DFT results

Within HSE06 ΔSCF on r²SCAN geometries, a germanium–vacancy defect pair (GeZr–VO) in baddeleyite (ZrO2) (charge 0, on the O site with 3 Zr at 2.05 to 2.16 Å, atom: O with 1 Ge at 1.97 Å and 2 Zr at 2.03 to 2.06 Å, 2.0 Å from the defect) (remark: such values missed their lab check) is found to have an O 1s core-level shift relative to the same site in the perfect crystal of 0.13 eV and an O 1s core-level shift with respect to the site-averaged pristine bulk value of -0.12 eV. gaseous SbH2(OMe) (name: dihydrido(methoxo)antimony) was studied in ωB97M-V//ωB97X-D3(BJ), where its ΔE_relax (cation, neutral geometry → cation geometry) equals -0.87 eV. freestanding GaTe monolayer with one Ga vacancy was studied in HSE06 (remark: not checked against measurements), where its neutral defect formation energy relative to bulk Ga equals 2.42 eV, its neutral defect formation energy (Ga-rich) equals 2.42 eV and its neutral defect formation energy (Te-rich) equals 1.49 eV. the gas-phase ion-pair formation e⁻ + Rh(CO)(CNMe) → Rh(CNMe)⁻ + CO⁺ + e⁻ (CNMe: methyl isocyanide) was studied in CCSD(T)//ωB97X-D3(BJ) (remark: not checked against measurements), where its 0 K thermochemical limit for the reaction equals 14.76 eV. Within r²SCAN+rVV10, polar orthorhombic (Pca21) Hf0.5Zr0.5O2 with Ti on 6.25% of the cation sites (clamped to the polar phase's (111) plane at -3% biaxial strain, in its own lowest orientation, one quasi-random Hf15Zr15Ti2O64 cell) is found to have an ECN of Ti of 6.3, a mean bond length at Ti sites of 2.011 angstrom, an ECN of Hf of 6.8, a mean bond length at Hf sites of 2.109 angstrom, an ECN of Zr of 6.7 and a mean bond length at Zr sites of 2.120 angstrom. Within r²SCAN, wurtzite AlN with Ca on 16.7% of the cation sites and Hf on 16.7% of the cation sites ((0001) film at +3% biaxial strain, one quasi-random Al32Ca8Hf8N48 cell) (remark: the same calculation in r2SCAN+rVV10 missed its lab check) is found to have a square of the thickness-mode electromechanical coupling factor kt of 21.8 %. splitting of surface-bound Rh(C2H4)2(acac) into Rh(C2H4)2* and acac* at Rh(211) (acac: acetylacetonate) was studied in harmonic transition-state theory on optB88-vdW//rev-vdW-DF2 (remark: the same calculation in rev-vdW-DF2 missed its lab check on barriers), where its base-10 logarithm of the forward reaction rate constant in s⁻¹ at 200 °C equals 10.6, its base-10 logarithm of the forward reaction rate constant in s⁻¹ at 300 °C equals 11.3, its base-10 logarithm of the forward reaction rate constant in s⁻¹ at 400 °C equals 11.8 and its base-10 logarithm of the reactive sticking coefficient at 300 °C equals 0.0. Within LDA, the tetragonal polymorph of ZrO2 (P42/nmc) with 12.5% of its cation sites taken by In and 12.5% by Ta (σ = 0, single SQS configuration, Zr24In4Ta4O64) (remark: the same calculation in r2SCAN+rVV10 missed its lab check) is found to have a mean static dielectric constant at fixed strain of 50.9, a lowest principal static dielectric constant at constant strain of 20.0, a middle eigenvalue of the static dielectric tensor at fixed strain of 52.7 and a largest principal static dielectric constant at fixed strain of 79.9. Within ωB97M-V/SMD//B3LYP-D4, the second intermediate in the aqueous cleavage of the Si-N bond of Si(NH2)2F-NHSiH3 (a cluster model of silicon nitride) by H2PO4⁻ (3 further explicit waters, etchant at 1 mol/L, associative path; at this point: adduct) is found to have a bond order (Wiberg) of the Si–N linkage to the departing fragment of 0.46, an intrinsic atomic orbital (IAO) charge on the Si center of 1.83 e, an intrinsic atomic orbital (IAO) charge of the departing nitrogen of -0.94 e and a Si-O Wiberg bond order (new bond) of 0.68. The band of the umbrella of SiH3 bonded to Si (one mode per cell) at the reacting site before the step SiH3* → SiH* + H2(g) (at two bonded surface atoms (Si-SiH3 and Si-H)) on otherwise H-covered Si(110) (1.3 nm² cell) was studied in PBEsol, where its harmonic vibrational frequency equals 810 cm⁻¹. the reaction CH3CH(CH2)NC* → CH3C(CH2)NC* + H* on Ni(111) was studied in optB88-vdW//rev-vdW-DF2 (remark: the same calculation in rev-vdW-DF2 missed its lab check), where its activation energy from the adsorbed reactant equals 0.71 eV. Within RPBE-D3(0) on r²SCAN+rVV10 geometries, one H2 molecule on free-standing monolayer h-BN with a single N vacancy (the relaxed defect's two sides differ, and one is called the upper) (remark: r2SCAN+rVV10 missed its lab check on the few such cases measured; one such state, which may not be the lowest) is found to have an energy relative to the free gas (dissociated and chemisorbed) of -1.29 eV. Within HSE06 on r²SCAN geometries, an O atom (bonded to 3 Ga; 4.00 Å from the defect) at interstitial H (charge -1; as a hydroxyl; nearest metals Zn at 2.5 Å, Ga at 2.6 Å, Zn at 2.6 Å, Zn at 2.6 Å and Zn at 2.6 Å) in a-GaZnO (Ga:Zn = 1:1) (remark: such values missed their lab check; a learned potential made the glass; it may ionize in a larger cell; metals trap two of the electrons, and in HSE06 such forms are almost never as stable as charge +1; includes a lasting rearrangement of the glass) is found to have an oxygen-17 quadrupolar coupling C_Q of 6.05 MHz. The reaction O-H* + HfCp(NMe2)3 → O-Hf(C5H5)(NMe2)2* + HNMe2 (HfCp(NMe2)3 = (cyclopentadienyl)tris(dimethylamido)hafnium) at a full inhibitor layer of butyltrihydroxysilane (bound by Si(nBu)(OH)3 + OH* → SiC4H11O3* + H2O; 4.2 per nm²) on amorphous HfO2 with 6.7 OH per nm² (1.19 nm² cell, gas at 10 Pa) was studied in transition-state theory on r²SCAN+rVV10 (remark: not checked against measurements; from a constrained structure, not a true saddle; one patch of a glass that a learned potential made; the reference layer relaxed to a lower form; with estimated vibrations), where its log10 of the attempt frequency for reaction from the adsorbed state in s⁻¹ at 250 °C equals 8.1 and its log k (base 10, k in s⁻¹) for the surface reaction from the adsorbed state at 250 °C equals -59.3. Within scalar-relativistic PBE0, the neon–iron neutral-atom pair in isolation (lowest potential curve found, separated-atom asymptote set to zero) (remark: not checked against measurements) is found to have an interaction energy at a separation of 2.8 Å of 0.108 eV. N/F co-substituted rutile TiO2 (1 N and 1 F per 8 f.u., each replacing one O) (minimum-energy configuration among those examined, no residual stress, sp. gr. Cm) was studied in DD-PBE0 on r²SCAN+rVV10 geometries (remark: not checked against measurements), where its calculated energy band gap equals 2.93 eV.